Simulation summary

Formula	System	Method	Remark	log10 of the forward rate constant in s⁻¹ at 200 °C	log10 of the forward rate constant in s⁻¹ at 300 °C	log10 of the forward rate constant in s⁻¹ at 400 °C	log10 kb (s⁻¹ per site, unit coverages) at 300 °C
CH3CH2OH* → CH3CH2O* + H* on Mo(110) precovered with 1.8 CH2CHCHCH2/nm²	surface cell area 1.12 nm²	harmonic transition-state theory on rev-vdW-DF2	this method missed its lab check on clean surfaces' barriers; the layer has a lower arrangement that the search missed	12.3	12.5	12.6	-3.5
surface reaction CH3OH_ads → CH3O_ads + H_ads on Ru(0001) with 5.9 × 10¹⁴ cm⁻² of preadsorbed Cl	surface cell area 1.02 nm²	harmonic transition-state theory on rev-vdW-DF2	this method missed its lab check on clean surfaces' barriers	5.2	6.6	7.6	6.4